{"compound": "FeCrSiGe", "space_group": "P21", "method": "WC", "remark": "doubtful: it includes the strain energy of another functional's geometry", "heat of formation [eV/atom]": -0.26}
{"compound": "NbMoSe3Te", "space_group": "P3m1", "method": "MS2", "remark": "doubtful: it includes the strain energy of another functional's geometry", "heat of formation [eV/atom]": -0.66}
{"compound": "Y2ScInN4", "space_group": "P2/m", "system": "-0.8% biaxial strain parallel to (001)", "method": "PBEsol", "remark": "without LO-TO splitting", "ω_max(Γ) [cm⁻¹]": 581}
{"compound": "BiYO2Te", "space_group": "I4mm", "method": "HSE06@PBE", "calculated band-gap energy [eV]": 1.57}